First-principles data

[vdW-DF-cx] GaAl₄N₄As (space group Imm2) (remark: doubtful: it includes the strain energy of another functional's geometry): E_f = -1.03 eV per atom
[PBEsol+D3(BJ)] AuLi₃Se₂ (space group R3̄c): E_f = -0.89 eV per atom